Calculated properties

clean Cu(111) surface versus an a-SiO2 surface with 4.1 OH groups per nm², initial uptake of HfCl4 after the inhibitor trichloro(propyl)silane (100 Pa; a layer with a one-molecule gap in each cell wherever it stays), precursor pressure of 10 Pa / transition-state theory on r2SCAN+rVV10 (no better than guessing on published processes) (remark: this method missed its lab check on sticking probabilities; first steps on ideal surfaces, not a film's selectivity; one patch of a glass that a learned potential made; the limits are for a further step that takes 1 s or no time; the slab has a lower form; this approach missed its lab check on selectivity; uptake on Cu(111) is rough) / lower limit of log10 of the uptake rate on Cu(111) over that on SiO2 (250 °C): -3.1 / upper limit of log10 of the uptake rate on Cu(111) over that on SiO2 (250 °C): 0.0